{"formula": "gaseous La(OMe)", "case": "name: methoxolanthanum", "xc": "ωB97M-V//ωB97X-D3(BJ)", "La-centred 5d character of the orbital holding the additional electron in the structurally relaxed anion [%]": 94, "fraction of the excess-electron orbital not spanned by the occupied free-atom shells at the anion equilibrium geometry [%]": 6, "r.m.s. radius of the attached electron's orbital in the geometry-optimised anion [Å]": 2.0}